DFT results

r²SCAN run on InScZnS4 [Imma], (011)-oriented surface, top layer half a layer of In, then Zn finished: depth of empty surface states below the conduction band minimum = 1.42 eV, mean tensile surface stress (τ11 + τ22)/2 = -0.7 N/m
r²SCAN run on MgBa3GeN4 [Pnna], (001)-oriented surface, top layer 3 Ba, then 2 N finished: depth of empty surface states below the conduction band minimum = 0.76 eV, mean tensile surface stress (τ11 + τ22)/2 = 1.2 N/m
r²SCAN+U run on V2SiO5 [Fddd], (011) surface, ending in half a plane of V over O finished: depth of empty surface states below the conduction band minimum = 0.12 eV, mean tensile surface stress (τ11 + τ22)/2 = -0.6 N/m
r²SCAN run on Zn2BO4H [P21], (10-1)-oriented surface, top layer OH, then Zn finished: depth of empty surface states below the conduction band minimum = 0.24 eV, mean tensile surface stress (τ11 + τ22)/2 = 2.4 N/m